Calculated properties

At the r2SCAN molecular dynamics level, the recoil ejection of AlF from the surface of fluorinated α-Al2O3(1-102), with 8.2 terminal F and 8.2 bridging F per nm² (kick along the outward normal to the group AlF as a whole with ligands that it shared with its neighbours, which has 5 Al-O and 2 F-Al bonds to the surface and whose Al lies 3.19 Å below the highest atom, 1.22 nm² cell at 0 K, one trajectory after a recoil of 21.16 eV) shows a magnetic moment enclosed by the atom-centred spheres of the AlF at a simulation time of 59.94 fs of 0.00 μ_B, a magnetic moment enclosed by the atom-centred spheres of the AlF at a simulation time of 72.04 fs of 0.00 μ_B, a magnetic moment enclosed by the atom-centred spheres of the AlF at a simulation time of 87.09 fs of 0.00 μ_B, a magnetic moment enclosed by the atom-centred spheres of the AlF at a simulation time of 105.87 fs of 0.00 μ_B, a magnetic moment enclosed by the atom-centred spheres of the AlF at a simulation time of 122.83 fs of 0.00 μ_B and a magnetic moment enclosed by the atom-centred spheres of the AlF at a simulation time of 140.15 fs of 0.00 μ_B.